We ran MS-PBEl on AlPS4 [P222] (remark: doubtful: it includes the strain energy of another functional's geometry) and found that its energy per atom referenced to the I-4 structure is -34.07 meV atom⁻¹.
We ran DFT (r2SCAN) on stannite CZTS and found that its energy per atom referenced to the I-4 structure is 2.73 meV atom⁻¹.